DFT results

Pd at the Σ3 (111)[1-10] symmetric tilt grain boundary in fcc Cu, one solute atom per 0.66 nm² / DFT (r2SCAN) (remark: not checked against measurements) / free-surface segregation energy, ΔE_seg^FS, relative to substitutional solute in bulk Cu, for the lowest-energy site on either fracture surface (negative = segregation favored): -0.18 eV